Computed values

intermetallic Ti2CuAl5 in Cmmm, orthorhombic was studied in HSE06, where its computed band-gap energy equals 0.00 eV.